Computed values

crystal; symmetry; method; remark; magnetization M [μB per atom]
AuNbSbTe4; #62; r²SCAN+rVV10; -; 0.00
La3Hf4N3; P21/m; r²SCAN; the magnetic order is undecided; 0.01
Ca4RuO6; #167; r²SCAN; -; 0.00
Nb2Se; #12; r²SCAN; -; 0.00
Fe11CoB24; Cmc21; r²SCAN; -; 0.00
LiPt2H7; I4/mmm; r²SCAN; -; 0.00
NaCa5Ni4O12; #5; r²SCAN+U; the magnetic order is undecided; 0.14
Fe2GaGe; #123; r²SCAN; -; 0.00